{"compound": "3R β-CuCNS", "system": "Sb substituting for S (Sb_{S}), substituted fraction x = 1/8", "method": "mBEEF", "remark": "doubtful: it includes the strain energy of another functional's geometry", "substitution energy E_sub [eV]": 1.74}
{"compound": "tetragonal YMo₂Si₂C", "space_group": "P4/mmm, No. 123", "system": "Ge substituting for Si (Ge_{Si}), substituted fraction x = 1/16", "method": "SG4", "remark": "doubtful: it includes the strain energy of another functional's geometry", "substitution energy E_sub [eV]": 0.33}
{"compound": "trigonal Au₃In₃BiSb₂", "space_group": "P3m1, No. 156", "system": "Ga substituting for Au (Ga_{Au}) (next to 4 In and 4 Sb), substituted fraction x = 1/12", "method": "optB88-vdW", "remark": "doubtful: it includes the strain energy of another functional's geometry", "substitution energy E_sub [eV]": 0.68}
{"compound": "tetragonal ordered InP₀.₅As₀.₅", "space_group": "P4/mmm, No. 123", "system": "Sb substituting for As (Sb_{As}), substituted fraction x = 1/8", "method": "DFT (LDA)", "remark": "doubtful: it includes the strain energy of another functional's geometry", "substitution energy E_sub [eV]": 0.44}
{"compound": "TiTa2Mo6", "space_group": "P-31m", "system": "Ag substituting for Mo, 1 in 18", "method": "DFT-r2SCAN", "substitution energy E_sub [eV]": 2.29}
{"compound": "L10 VIr", "space_group": "P4/mmm", "system": "Si substituting for Ir, 1 in 16", "method": "DFT-PBEsol", "substitution energy E_sub [eV]": -0.35}
{"compound": "rhombohedral Ni₃InC", "space_group": "R3̄m, No. 166", "system": "N substituting for C (N_{C}), substituted fraction x = 1/7", "method": "PET-OMat-S (machine-learned potential)", "substitution energy E_sub [eV]": -0.28}
{"compound": "trigonal Mg₆Rh₂Pd", "space_group": "P3̄m1, No. 164", "system": "Sn substituting for Mg (Sn_{Mg}) (next to 3 Mg, 1 Pd and 3 Rh), substituted fraction x = 1/24", "method": "DFT-HSE06", "substitution energy E_sub [eV]": -0.24}
{"compound": "monoclinic Si₈CGe₇", "space_group": "Pm, No. 6", "system": "Sn substituting for Si (Sn_{Si}) (site 3 of 8), substituted fraction x = 1/16", "method": "DFT (LDA)", "remark": "doubtful: it includes the strain energy of another functional's geometry", "substitution energy E_sub [eV]": 0.79}
{"compound": "hexagonal Ti₆RuAlC₄", "space_group": "P6̄m2, No. 187", "system": "Si substituting for Al (Si_{Al}), substituted fraction x = 1/4", "method": "DFT-r2SCAN", "substitution energy E_sub [eV]": -0.31}
{"compound": "thortveitite-type Ca2As2O7", "space_group": "C2/m", "system": "Ge substituting for As, 1 in 6", "method": "DFT-r2SCAN", "remark": "doubtful: two programs disagree under PBEsol", "substitution energy E_sub [eV]": 1.17}
{"compound": "tetragonal Mg₈YZn₄", "space_group": "I4/mmm, No. 139", "system": "Cu substituting for Mg (Cu_{Mg}) (14-fold site), substituted fraction x = 1/32", "method": "DFT-PBEsol", "remark": "doubtful", "substitution energy E_sub [eV]": 0.35}